DFT results

Q: What does r2SCAN give for α-Ga2O3 in space group R-3c with Zr on 1.56% of its Ga sites, N(Zr) = 6.5×10²⁰ cm⁻³ (periodic array of neutral dopants, at the undoped r2SCAN lattice) (remark: the same calculation in HSE06 missed its lab check)?
A: The relative change in optical effective mass due to spin-orbit coupling for the undoped host with rigid bands at the same electron density is 0.0 %.

Q: What does r2SCAN on r2SCAN+rVV10 geometries give for 2H-WSe2:Br (P63/mmc, [Br] = 3.2×10²⁰ cm⁻³, 1% of Se sites) (bulk layered crystal, periodic array of neutral dopants, at the undoped r2SCAN+rVV10 lattice) (remark: the same calculation in HSE06 missed its lab check)?
A: The relative change in optical effective mass due to spin-orbit coupling for the undoped host with rigid bands at the same electron density is 3 %.